First-principles data

VSn2In3Ca3O14 (P321, no. 150)
functional: DD-r2SCANH
onset of strong absorption (10 per μm): 4.013 eV
reflectance at 589 nm: 10.40 %
refractive index at 589 nm: 1.952
refractive index at 193 nm: 2.040
extinction coefficient at 193 nm: 0.682

antifluorite magnesium germanide, -1% uniaxial strain along [001]
functional: MN12-SX
onset of strong absorption (10 per μm): 1.786 eV
reflectance at 589 nm: 51.84 %
refractive index at 589 nm: 5.787
extinction coefficient at 589 nm: 1.417
refractive index at 193 nm: 0.479
extinction coefficient at 193 nm: 1.990
lab value: unstrained Mg2Ge (Fm-3m): refractive index 3.9 (at 550 nm, approximate value)